reaction Ru(C2H5)Cp(CO)2* → Ru(C2H5)Cp(CO)* + CO* on Ru(0001) precovered with 1.9 (Cp) per nm², slab area 1.59 × 10⁻¹⁴ cm² per cell
functional: rev-vdW-DF2
Ru-C distance in the transition state (breaking bond): 2.43 Å
magnitude of the transition state's imaginary frequency (rigid slab): 59 cm-1
net Bader charge on the adsorbate in the transition state: -0.88 e
zero-point correction to the forward barrier: -0.03 eV